First-principles data

| compound | symmetry | system | functional | remark | substitution energy E_sub [eV] |
|---|---|---|---|---|---|
| chalcopyrite GaAgSe2 | - | Au substituting for Ga (Au_Ga), 1/8 substitution | HSE06 | doubtful: it includes the strain energy of another functional's geometry | 3.37 |
| YGeS | I4/mmm | In substituting for Ge, 1 in 10 | AM05 | doubtful: it includes the strain energy of another functional's geometry | 0.37 |
| tetragonal Zr-Ti-In compound Zr2TiIn | No. 123 | Ta substituting for Zr (Ta_Zr), 1/16 substitution | HSE06 | - | 0.54 |
| monoclinic strontium vanadium niobium oxide Sr2VNbO6 | No. 12 | Lu substituting for Sr (Lu_Sr), 1/6 substitution | HSE06 | doubtful: it includes the strain energy of another functional's geometry | -0.22 |
| ZrNiZn3 | P-1 | Al substituting for Zn (6-fold site), 1 in 18 | r2SCAN | - | -0.45 |
| tetragonal Zr2Si2TeSe | No. 99 | Ge substituting for Si (Ge_Si), 1/8 substitution | r2SCAN | - | 0.08 |
| Co3Si | P63/mmc | V substituting for Co, 1 in 18 | PBEsol | - | -0.53 |
| rhombohedral Ba-Mg-Al compound Ba3Mg2Al7 | No. 166 | Hg substituting for Al (Hg_Al) (6-fold site), 1/28 substitution | r2SCAN+SOC | doubtful | -0.33 |
| tetragonal strontium copper nickel phosphide SrCuNiP2 | No. 119 | Zn substituting for Ni (Zn_Ni), 1/5 substitution | PBEsol | - | 0.99 |
| 2H-WS2 | No. 194 | Er substituting for W (Er_W), 1/8 substitution | SevenNet-l3i5+D3(BJ) (machine-learned potential) | - | -0.43 |
| tetragonal Sr-Pt-Zn-In compound SrPt2ZnIn | No. 119 | Cd substituting for Zn (Cd_Zn), 1/5 substitution | r2SCAN | - | 0.15 |
| rhombohedral hafnium gallium nitride Hf2GaN | No. 166 | Ta substituting for Hf (Ta_Hf), 1/14 substitution | optB88-vdW | doubtful: it includes the strain energy of another functional's geometry | 1.19 |
| CuAu-ordered InCuS2 | No. 115 | P substituting for In (P_In), 1/8 substitution | MACE-MPA-0 (machine-learned potential) | - | 2.59 |
| enargite-type Cu3SbS4 | - | As substituting for Sb (As_Sb), 1/4 substitution | PBEsol | - | 0.15 |
| orthorhombic La-Ni-Ga compound La4NiGa3 | No. 25 | Zr substituting for La (Zr_La) (9-fold site), 1/16 substitution | AM05 | doubtful: it includes the strain energy of another functional's geometry | 0.41 |
| rhombohedral Ca-Au-Al compound CaAu2Al | No. 166 | Sr substituting for Ca (Sr_Ca), 1/8 substitution | PET-MAD-S 1.6 (machine-learned potential) | - | 0.04 |
| hexagonal Cr-Rh compound CrRh3 | No. 187 | Cu substituting for Rh (Cu_Rh) (next to 3 Cr and 9 Rh), 1/27 substitution | HSE06 | - | 0.98 |
| GdCrO3 | Pnma | N substituting for O (4-fold site), 1 in 24 | PBEsol | not the ground state | 3.35 |
| tetragonal Cs2GeClBr5 | No. 107 | Si substituting for Ge (Si_Ge), 1/4 substitution | PBEsol | - | -0.94 |
| AsO2 | - | Se substituting for O (Se_O) (site 1 of 3) in a sheet, 1/16 substitution | PBEsol | - | 1.78 |
| trigonal La-Pd-Ga compound LaPdGa | No. 157 | Zn substituting for Ga (Zn_Ga), 1/9 substitution | PET-OMAD-S (machine-learned potential) | - | 0.55 |
| orthorhombic scandium vanadium oxide Sc3VO7 | No. 20 | Mo substituting for vanadium (Mo_V), 1/4 substitution | LDA | doubtful: it includes the strain energy of another functional's geometry | 1.97 |
| tetragonal cobalt zirconium silicide Co2ZrSi2 | No. 139 | Zn substituting for Zr (Zn_Zr), 1/5 substitution | PBEsol | - | 3.85 |
| CrAu6In | P4/mmm | Co substituting for Cr, 1 in 4 | SevenNet-0 (machine-learned potential) | not the ground state | 0.52 |
| Sn4S6SeTe | P3m1 | Ta substituting for Sn (site 4 of 4), 1 in 16 | HSE06+D3(BJ) | - | -1.08 |
| monoclinic cadmium zinc oxide Cd3Zn4O7 | No. 8 | Ga substituting for Zn (Ga_Zn) (site 1 of 4), 1/12 substitution | PBEsol | - | -0.92 |
| tetragonal rubidium silver carbide RbAgC2 | No. 123 | N substituting for C (N_C), 1/16 substitution | r2SCAN | - | -0.52 |
| triclinic Rb2Sb2SSe3 | No. 1 | Bi substituting for Se (Bi_Se) (site 2 of 3), 1/12 substitution | r2SCAN+D3(BJ) | doubtful: it includes the strain energy of another functional's geometry | 2.31 |
| Sc3NiAu2 | P4/mmm | Cu substituting for Au, 1 in 8 | PBEsol | - | 1.08 |
| orthorhombic tantalum manganese boride TaMn2B4 | No. 71 | P substituting for B (P_B) (3-fold site), 1/20 substitution | HSE06 | doubtful: it includes the strain energy of another functional's geometry | 3.13 |
| hexagonal Ir-Co compound Ir3Co | No. 187 | Pd substituting for Ir (Pd_Ir) (next to 12 Ir), 1/27 substitution | MACE-MPA-0 (machine-learned potential) | - | 0.45 |
| orthorhombic calcium tin oxide Ca2SnO4 | No. 55 | Ge substituting for Sn (Ge_Sn), 1/8 substitution | MACE-MPA-0 (machine-learned potential) | - | 0.43 |